First-principles data

Na3GeSe3 [P21/c, #14] (ion: Na, by: vacancy, directions: 1) was studied in a learned potential (on structures that it relaxed and DFT didn't), where its Em for Na vacancy migration (ML potential) equals 0.24 eV.
Within the learned potential PET-MAD (on structures that it relaxed and DFT didn't), Y2Na5Te4Cl3 [P3m1, #156] (ion: Na, by: vacancy) is found to have an Em for Na vacancy migration (ML potential) of 0.28 eV.